Computed values

r2SCAN meta-GGA run on F6TaTl (R-3m), neutral V(F), 24-atom supercell finished: mean outward relaxation of the nearest neighbours around the defect = 0.281 Å, largest host-atom relaxation distance = 0.933 Å
r2SCAN meta-GGA run on As3Ga8Sb5 (Amm2), neutral V(Ga) (site 2 of 6), 32-atom supercell finished: mean outward relaxation of the nearest neighbours around the defect = -0.240 Å, largest host-atom relaxation distance = 0.318 Å
r2SCAN meta-GGA run on CPtSc3 (Imma), neutral Sc(Pt), 30-atom supercell finished: mean outward relaxation of the nearest neighbours around the defect = 0.426 Å, largest host-atom relaxation distance = 0.496 Å
r²SCAN+D3(BJ) run on Cd2MgO4Sn (Amm2), neutral Mg(Cd), 32-atom supercell finished: mean outward relaxation of the nearest neighbours around the defect = -0.072 Å, largest host-atom relaxation distance = 0.187 Å
r2SCAN meta-GGA run on Hf2NbSi8Ti (C222), neutral Nb(Hf), 36-atom supercell finished: mean outward relaxation of the nearest neighbours around the defect = -0.024 Å, largest host-atom relaxation distance = 0.032 Å
r2SCAN meta-GGA run on MoTa3W2 (Pm), neutral V(Ta) (next to 5 Ta and 3 W), 36-atom supercell finished: mean outward relaxation of the nearest neighbours around the defect = -0.083 Å, largest host-atom relaxation distance = 0.141 Å
r2SCAN meta-GGA run on Mg2RhZr (C2/m), neutral V(Zr), 32-atom supercell finished: mean outward relaxation of the nearest neighbours around the defect = -0.047 Å, largest host-atom relaxation distance = 0.244 Å
r2SCAN meta-GGA run on Fe3PW2 (P63/mmc), neutral Fe(P), 36-atom supercell finished: mean outward relaxation of the nearest neighbours around the defect = 0.039 Å, largest host-atom relaxation distance = 0.048 Å
r2SCAN meta-GGA run on GeSn (P-6m2), neutral V(Sn) (site 2 of 3), 36-atom supercell (remark: doubtful: a label or description may not fit the structure that was computed) finished: mean outward relaxation of the nearest neighbours around the defect = -0.753 Å, largest host-atom relaxation distance = 2.435 Å
r2SCAN meta-GGA run on AlCuZr (P-6m2), neutral Cu(Al), 36-atom supercell finished: mean outward relaxation of the nearest neighbours around the defect = 0.031 Å, largest host-atom relaxation distance = 0.112 Å
r2SCAN meta-GGA run on Hg3MgSe2Te2 (Cmm2), neutral Hg(Mg), 32-atom supercell finished: mean outward relaxation of the nearest neighbours around the defect = 0.065 Å, largest host-atom relaxation distance = 0.070 Å
r2SCAN meta-GGA run on AlIrV6 (Pm-3), neutral v(V), 32-atom supercell finished: mean outward relaxation of the nearest neighbours around the defect = -0.006 Å, largest host-atom relaxation distance = 0.127 Å
r2SCAN meta-GGA run on Mo2NbO10V (P4mm), neutral v(O) (next to 1 Mo and 1 V), 28-atom supercell finished: mean outward relaxation of the nearest neighbours around the defect = -0.279 Å, largest host-atom relaxation distance = 2.103 Å
r2SCAN meta-GGA run on GeSi2Sn (P3m1), neutral V(Ge) (next to 1 Si and 3 Sn), 36-atom supercell finished: mean outward relaxation of the nearest neighbours around the defect = -0.411 Å, largest host-atom relaxation distance = 0.474 Å
HSE06 hybrid DFT run on RbAuF6 (R-3), neutral F vacancy, 24-atom cell finished: mean outward relaxation of the nearest neighbours around the defect = -0.029 Å, largest host-atom relaxation distance = 0.314 Å
r2SCAN meta-GGA run on Hf3Mg3Zr (P63/m), neutral V(Hf), 28-atom supercell finished: mean outward relaxation of the nearest neighbours around the defect = -0.009 Å, largest host-atom relaxation distance = 0.201 Å
r2SCAN meta-GGA run on Ba3InO9Sb2 (P-3m1), neutral V(Sb), 45-atom supercell finished: mean outward relaxation of the nearest neighbours around the defect = 0.238 Å, largest host-atom relaxation distance = 0.269 Å
r2SCAN meta-GGA run on rhombohedral gallium(III) fluoride, neutral V(F), 32-atom supercell finished: mean outward relaxation of the nearest neighbours around the defect = -0.038 Å, largest host-atom relaxation distance = 0.054 Å
r2SCAN meta-GGA run on Cs2V5O13 (I4mm), neutral O vacancy (site 4 of 4), 40-atom cell finished: mean outward relaxation of the nearest neighbours around the defect = -0.226 Å, largest host-atom relaxation distance = 0.487 Å
r2SCAN meta-GGA run on Al4AsGa2Sb5 (P3m1), neutral V(Sb) (site 2 of 5), 36-atom supercell finished: mean outward relaxation of the nearest neighbours around the defect = -0.375 Å, largest host-atom relaxation distance = 0.815 Å
r2SCAN meta-GGA run on GeHf2O8Si (Cmmm), neutral V(O) (next to 1 Ge, 1 Hf and 1 Si), 24-atom supercell finished: mean outward relaxation of the nearest neighbours around the defect = 0.082 Å, largest host-atom relaxation distance = 0.665 Å
r2SCAN meta-GGA run on HfPd9Sn2 (P4/mmm), neutral Hf-on-Pd antisite (site 1 of 4), 24-atom cell finished: mean outward relaxation of the nearest neighbours around the defect = 0.016 Å, largest host-atom relaxation distance = 0.036 Å
r2SCAN meta-GGA run on Ag5BiSc6 (Immm), neutral V(Ag) (site 3 of 3), 24-atom supercell finished: mean outward relaxation of the nearest neighbours around the defect = -0.014 Å, largest host-atom relaxation distance = 0.094 Å
r2SCAN meta-GGA run on MgS5TeZn5 (P3m1), neutral V(S) (site 1 of 5), 48-atom supercell finished: mean outward relaxation of the nearest neighbours around the defect = -0.266 Å, largest host-atom relaxation distance = 0.517 Å
r2SCAN meta-GGA run on CrMg6NiO8 (P4/mmm), neutral V(O) (next to 4 Mg and 2 Ni), 32-atom supercell finished: mean outward relaxation of the nearest neighbours around the defect = -0.047 Å, largest host-atom relaxation distance = 0.212 Å
DFT (PBEsol) run on AlHf3Mn8 (P3m1), neutral Al(Mn) (next to 6 Mn), 36-atom supercell finished: mean outward relaxation of the nearest neighbours around the defect = 0.059 Å, largest host-atom relaxation distance = 0.060 Å
r2SCAN meta-GGA run on Zn4S2SeTe (P3m1), neutral Se-on-S antisite (site 2 of 4), 48-atom cell finished: mean outward relaxation of the nearest neighbours around the defect = 0.087 Å, largest host-atom relaxation distance = 0.089 Å
r2SCAN meta-GGA run on O4SbSc (C2/c), neutral V(Sc), 24-atom supercell finished: mean outward relaxation of the nearest neighbours around the defect = 0.141 Å, largest host-atom relaxation distance = 0.248 Å
r2SCAN meta-GGA run on MoRh9Ta2 (P4/mmm), neutral Mo(Ta), 48-atom supercell finished: mean outward relaxation of the nearest neighbours around the defect = -0.024 Å, largest host-atom relaxation distance = 0.026 Å
r2SCAN meta-GGA run on Al6ScTi (P4/mmm), neutral Sc(Al) (next to 8 Al and 4 Ti), 32-atom supercell finished: mean outward relaxation of the nearest neighbours around the defect = 0.042 Å, largest host-atom relaxation distance = 0.090 Å
DFT (PBEsol) run on Co4Fe3 (R-3m), neutral V(Co) (site 1 of 2), 28-atom supercell (remark: doubtful: the result may have an error that comes from the set-up or the analysis) finished: mean outward relaxation of the nearest neighbours around the defect = -0.030 Å
r2SCAN meta-GGA run on Ge5Si8Sn (Cm), neutral V(Ge) (next to 3 Ge and 1 Si), 42-atom supercell (remark: doubtful: a label or description may not fit the structure that was computed) finished: mean outward relaxation of the nearest neighbours around the defect = -0.578 Å